{"formula": "pre-reactive complex for gas-phase ligand exchange between ScCl3 and SiH3N(CH3)2 to give Sc(N(CH3)2)Cl2 and SiH3Cl", "case": "spin multiplicity 1", "xc": "ωB97X-D3(BJ)", "Sc-Cl distance (bond that the reaction breaks) [Å]": 2.30, "Sc-Cl Mayer bond order (bond that the reaction breaks)": 1.00, "Si-N distance (bond that the reaction breaks) [Å]": 1.80, "Si-N Mayer bond order (bond that the reaction breaks)": 0.84, "Sc-N distance (bond that the reaction forms) [Å]": 2.22, "Sc-N Mayer bond order (bond that the reaction forms)": 0.43}
{"formula": "gaseous ScCl⁻", "case": "doublet, anion of: scandium monochloride", "xc": "ωB97X-D3(BJ)", "Sc-Cl distance [Å]": 2.422}